First-principles data

Tl2PuSnSe4 (#10) by r²SCAN+rVV10 => nearest-neighbour Pu–Se distance 2.85 Å, nearest-neighbour Sn–Se distance 2.93 Å, nearest-neighbour Tl–Se distance 3.23 Å